compound & case & functional & remark & result \\
\hline
non-crystalline Si3N4 with NH2 and NH, rearranged, then with added HF at an areal density of 5.2 nm⁻² & recoil ejection of NH3 from the surface, 0 K, 1.16 nm² cell, one trajectory, 0.5899 eV kick of NH3 as one unit along the outward surface normal, not covalently bound, N 2.21 Å beneath the topmost atom & r²SCAN molecular dynamics & may be off, as the trajectory didn't conserve energy well; a learned potential made the glass & normal translational energy of NH3 at t = 181.3 fs 0.21 eV; normal translational energy of NH3 at t = 214.3 fs 0.20 eV \\
AlN(0001) terminated by NH2 on 75 % and NH3 on 25 % of the top-layer Al atoms & recoil ejection of NH3 from the surface, COM kick to NH3 along the outward normal, E_recoil = 2.618 eV, 1 N-Al bond to slab, group's N at depth 0.61 Å from topmost atom, A_cell = 1.00 nm², T = 0 K, one run & r²SCAN molecular dynamics & may be off, as the trajectory didn't conserve energy well & normal translational energy of NH3 at t = 10.3 fs 1.82 eV; normal translational energy of NH3 at t = 23.8 fs 0.93 eV; normal translational energy of NH3 at t = 40.3 fs 0.52 eV; normal translational energy of NH3 at t = 64.3 fs 0.37 eV; normal translational energy of NH3 at t = 89.8 fs 0.28 eV; normal translational energy of NH3 at t = 119.8 fs 0.21 eV \\